At the DFT-PBEsol level, Li3As [P6/mmm] shows a calculated energy gap of 0.84 eV.
At the DFT (LDA) level, VTa3Si4 [Pmm2] shows a density of electronic states g(E) within roughly 0.2 eV on either side of the Fermi level of 0.395 states/eV per atom.
At the PET-OMAD-S (machine-learned potential) level, ZrO2 [P4_2/nmc] (+2% equibiaxial strain in (110)) shows a strain energy of 10.29 meV atom⁻¹ and an avg. in-plane stress (+ = tension) of 7.008 GPa.
At the DFT-PBEsol level, Cu2MnPbS4 [I-42m] shows a volumetric mass density of 5.358 g/cm3, a mean distance to the closest neighbouring atom of 2.297 Å, a cell length a of 5.567 Å, a c of 10.35 Å and an average Pb-site bond length (4 nearest neighbors) of 2.722 Å.
According to DFT (LDA), LiNbO3 [P4/mbm] has a transverse wave speed cT in a polycrystalline solid of 4.838 km s⁻¹ and a Debye temperature ΘD from the average sound velocity of 718.0 K. As measured, LiNbO3 (R3c) has a Debye temperature of 583 K (4 to 10 K, calorimetric, niobium-rich crystal, heat capacity). As measured, LiNbO3 (trigonal, R3c) has a transverse speed of sound of 3.777 km/s (single crystal, 293 K, Hill average of single-crystal constants, adiabatic, resonance).
According to MACE-MPA-0+D3(BJ) (machine-learned potential), 2H-GaSb has a cell volume per atom of 28.6 Å³ per atom.
According to PBE+D3(BJ), MgSnO2 [Imma] (8 GPa) has a distance from Mg to its farthest first-shell neighbor of 1.986 Å and a volume change of -13.90 %.
At the DFT-PBE level, WMoO6 [Fm-3m] (-1.2% equibiaxial strain in (001)) shows a cell volume per atom of 13.7 Å³ per atom.